{"compound": "Sc₃Y₂GaN₆", "space_group": "P6̄m2, hexagonal", "method": "rev-vdW-DF2", "mh* (harmonic average over directions) [m_0]": 0.347}
{"compound": "BaCd₂F₆", "space_group": "Immm, orthorhombic", "method": "optB88-vdW", "remark": "doubtful", "mh* (harmonic average over directions) [m_0]": 5.438}
{"compound": "NaCuHgSiSSe₃", "space_group": "P1, triclinic", "method": "DFT (r2SCAN)", "remark": "doubtful", "mh* (harmonic average over directions) [m_0]": 1.380}
{"compound": "HgZn₇Te₈", "space_group": "P3m1, trigonal", "method": "TASK", "mh* (harmonic average over directions) [m_0]": 0.354}
{"compound": "Cd₂Ge₂AsP₂Sb", "space_group": "C2, monoclinic", "method": "DFT (r2SCAN)", "mh* (harmonic average over directions) [m_0]": 0.095}
{"compound": "CsGeF₃", "space_group": "R3c, rhombohedral", "method": "optB88-vdW", "mh* (harmonic average over directions) [m_0]": 1.400}
{"compound": "Ba₂ZnO₂BrCl", "space_group": "Cm, monoclinic", "method": "DFT (r2SCAN)", "remark": "doubtful", "mh* (harmonic average over directions) [m_0]": 2.295}
{"compound": "CsK₃Cl₄", "space_group": "Cmmm, orthorhombic", "method": "DFT (PBEsol)", "remark": "doubtful", "mh* (harmonic average over directions) [m_0]": 1.708}
{"compound": "Ba₄SnSiSe₈", "space_group": "Pm, monoclinic", "method": "DFT (r2SCAN)", "remark": "doubtful", "mh* (harmonic average over directions) [m_0]": 0.474}
{"compound": "KNa₃C₄N₄", "space_group": "Fmm2, orthorhombic", "method": "DFT-LDA", "mh* (harmonic average over directions) [m_0]": 3.617}
{"compound": "LiAgHgSiSe₃Te", "space_group": "P1, triclinic", "method": "DFT (r2SCAN)", "mh* (harmonic average over directions) [m_0]": 0.863, "ω_max(Γ) of the simulation cell [cm^-1]": 413.2, "ΔE_mix vs. Cm Ag₂HgSiSe₃Te and Cm Li₂HgSiSe₃Te [meV per atom]": -1.679}
{"compound": "KIrSe₂", "space_group": "R3m, rhombohedral", "method": "TM", "mh* (harmonic average over directions) [m_0]": 0.984}